Calculated properties

MS2 run on Y5Sn3 (P63/mcm) finished: net moment = 0.00 μB/atom